{"formula": "wurtzite SiGe", "sg": "P6₃mc", "observed": "Si0.5Ge0.5 (alloy, amorphous): optical gap 1.43 eV (film, hydrogenated a-Si,Ge:H, about 50 at.% Ge, magnetron sputtered, Tauc plot)", "xc": "HSE06 hybrid DFT", "computed VBM–CBM gap [eV]": 1.0}
{"formula": "Sr₃Mg₂CoO₆", "sg": "C2", "xc": "r2SCAN meta-GGA", "mean atomic volume [Å³ per atom]": 15}
{"formula": "B₃As₂Sb", "sg": "I-4m2", "case": "at p = 10 GPa", "xc": "DFT (PBEsol)", "lowest Γ-point phonon frequency excluding acoustic modes (imaginary reported as negative) [cm-1]": 131.0, "average κL at 300 K [W m⁻¹ K⁻¹]": 325.7, "phonon thermal conductivity κph in the plane normal to c at 300 K [W m⁻¹ K⁻¹]": 387.2, "lattice thermal conductivity (κxx + κyy + κzz)/3 at 300 K with one isotope per element [W m⁻¹ K⁻¹]": 377.6}
{"formula": "Hf₂PtS₂Se₄", "sg": "P3m1", "xc": "DFT-LDA", "remark": "doubtful: it includes the strain energy of another functional's geometry", "E_f [eV per atom]": -1.0}
{"formula": "Ti2TaW3", "sg": "Cmmm", "xc": "r2SCAN meta-GGA", "remark": "without LO-TO splitting", "highest Γ-point phonon frequency [cm-1]": 258}
{"formula": "Ti2W3", "sg": "R-3m", "xc": "PBEsol+DMFT", "largest paramagnetic-state d-shell local moment at long times [μB]": 0.183, "largest instantaneous d-electron local moment [μB]": 1.611, "quasiparticle mass enhancement": 1.115}
{"formula": "CoPdNi₂", "sg": "P4/mmm", "xc": "r2SCAN meta-GGA", "density of states within about 0.2 eV of the Fermi energy [states/eV per atom]": 1.217, "Fermi-surface average of vF [10⁵ m/s]": 2.834, "spin polarization near the Fermi level [%]": -76.34, "largest local spin magnetic moment μ_spin [μB]": 2.163}
{"formula": "In₅Ga₂Sb₇", "sg": "R3m", "xc": "PET-OMAD-S (machine-learned potential)", "remark": "without LO-TO splitting", "highest Γ-point phonon frequency [cm-1]": 205}
{"formula": "Ba₃MgO", "sg": "Pm-3m", "case": "biaxially strained by +2% in the (001) plane, cell otherwise fixed", "xc": "SOGGA", "remark": "without LO-TO splitting", "highest Γ-point phonon frequency [cm-1]": 137}
{"formula": "Sr₄Te₃", "sg": "R-3m", "case": "uniaxial strain ∥ [11-20]: -1%", "xc": "AM05", "computed VBM–CBM gap [eV]": 0.0}
{"formula": "ScRhZn₄", "sg": "F-43m", "case": "uniaxial strain ∥ [001]: +1.2%", "xc": "r2SCAN meta-GGA", "D_calc [g/cm3]": 7.851, "mean nearest-neighbour distance [Å]": 2.600, "shortest Sc–neighbor distance in the first coordination shell [Å]": 2.906, "maximum first-shell bond length around scandium [Å]": 3.041, "average transverse strain [%]": -0.262}
{"formula": "hexagonal gallium sesquisulfide", "case": "biaxially strained by +2% in the (0001) plane, cell otherwise fixed", "observed": "unstrained Ga2S3 (γ, F-43m): static permittivity 7.5 (298 K, infrared reflectivity)", "xc": "DFT (PBEsol)", "ε(0)": 10}
{"formula": "CsMg₄PAs₂", "sg": "P4/mmm", "case": "at p = 3 GPa", "xc": "vdW-DF-cx", "lowest Γ-point phonon frequency excluding acoustic modes (imaginary reported as negative) [cm-1]": 69.44}
{"formula": "Mg₂Cd₂Hg₂TeS₅", "sg": "C2", "xc": "HSE06 hybrid DFT", "computed direct gap Eg,dir [eV]": 1.612}
{"formula": "Ga₃PSb₂", "sg": "I-4m2", "case": "at p = 1.5 GPa", "xc": "PET-OMat-S (machine-learned potential)", "average κL at 300 K [W m⁻¹ K⁻¹]": 14.79, "phonon thermal conductivity κph in the plane normal to c at 300 K [W m⁻¹ K⁻¹]": 16.16, "lattice thermal conductivity (κxx + κyy + κzz)/3 at 300 K with one isotope per element [W m⁻¹ K⁻¹]": 15.06}
{"formula": "PbRu₂O₆", "sg": "P-31m", "xc": "SevenNet-l3i5 (machine-learned potential)", "remark": "without LO-TO splitting", "highest Γ-point phonon frequency [cm-1]": 550}
{"formula": "InGaTe₃", "sg": "Cmc2₁", "case": "uniaxial strain ∥ [100]: +4.5%", "xc": "rVV10", "E_strain [meV/atom]": 7.993, "stress along the uniaxial loading direction (positive for tension) [GPa]": 1.649}
{"formula": "MgB₂SeS₃", "sg": "Cm", "case": "+1.5% isotropic strain within the (100) plane", "xc": "HSE06 hybrid DFT", "lowest Γ-point phonon frequency excluding acoustic modes (imaginary reported as negative) [cm-1]": 97.66}
{"formula": "Mg₂Ge₄Te₃Se₃", "sg": "Cm", "xc": "DFT (PBEsol)", "D_calc [g/cm3]": 5.558, "mean nearest-neighbour distance [Å]": 2.749, "cell length a [Å]": 20.91, "unit-cell edge length b [Å]": 4.068, "length of lattice vector c [Å]": 7.128, "conventional unit-cell parameter β [degrees]": 109.1}
{"formula": "W₄Ag", "sg": "I4/m", "xc": "MS-PBEl", "remark": "doubtful: it includes the strain energy of another functional's geometry", "E_f [eV per atom]": 0.5}
{"formula": "Al₂WMo", "sg": "Fm-3m", "xc": "PBEsol+DMFT", "largest paramagnetic-state d-shell local moment at long times [μB]": 0.364, "largest instantaneous d-electron local moment [μB]": 1.837, "quasiparticle mass enhancement": 1.126}
{"formula": "NaLaTe₂", "sg": "R-3m", "xc": "PET-OMat-S+D3(BJ) (machine-learned potential)", "stiffness matrix element C44 [GPa]": 19.34, "VRH Poisson's ratio": 0.268, "vL (polycrystal) [km s⁻¹]": 3.249, "polycrystalline shear wave velocity [km s⁻¹]": 1.829, "Debye temperature (elastic) [K]": 188.8}
{"formula": "Lu₃TlC", "sg": "Pm-3m", "xc": "DFT (PBEsol)", "remark": "without LO-TO splitting", "highest Γ-point phonon frequency [cm-1]": 386}
{"formula": "Pd2SeS3", "sg": "P-3m1", "xc": "PET-OMat-S (machine-learned potential)", "remark": "doubtful: it includes the strain energy of another functional's geometry", "E_f [eV per atom]": -0.2}
{"formula": "Fr₂Na₃ICl₄", "sg": "Cm", "xc": "r2SCAN meta-GGA", "remark": "doubtful: this method may have relaxed the cell to another structure than the given one", "computed VBM–CBM gap [eV]": 4.6}
{"formula": "Fe5Rh", "sg": "C2/m", "xc": "optB86b-vdW", "density of states within about 0.2 eV of the Fermi energy [states/eV per atom]": 0.766, "spin polarization near the Fermi level [%]": 7.32, "largest local spin magnetic moment μ_spin [μB]": 2.646}
{"formula": "AuCd5", "sg": "P-62m", "xc": "DFT (PBEsol)", "mean atomic volume [Å³ per atom]": 19}
{"formula": "SnIrF₆", "sg": "R-3", "xc": "SevenNet-l3i5 (machine-learned potential)", "remark": "without LO-TO splitting", "highest Γ-point phonon frequency [cm-1]": 524}
{"formula": "GaIn₂SbTe₆", "sg": "Pm", "xc": "r2SCAN+rVV10", "D_calc [g/cm3]": 6.392, "mean nearest-neighbour distance [Å]": 2.856, "cell length a [Å]": 7.303, "unit-cell edge length b [Å]": 4.185, "conventional unit-cell parameter β [degrees]": 104.6, "mean distance d_avg of the 6 nearest atoms from the Ga site [Å]": 2.939}
{"formula": "In₂Al₂N₃P", "sg": "Pmm2", "xc": "DFT (PBEsol)", "mean atomic volume [Å³ per atom]": 15}
{"formula": "MnAlSn", "sg": "Pnma", "case": "biaxially strained by +1.6% in the (001) plane, cell otherwise fixed", "xc": "PET-OMat-S (machine-learned potential)", "lowest Γ-point phonon frequency excluding acoustic modes (imaginary reported as negative) [cm-1]": 79.85}
{"formula": "Y₃Ru₂In", "sg": "P4/mmm", "case": "+1% isotropic strain within the (110) plane", "xc": "HSE06 hybrid DFT", "lowest Γ-point phonon frequency excluding acoustic modes (imaginary reported as negative) [cm-1]": 66.23}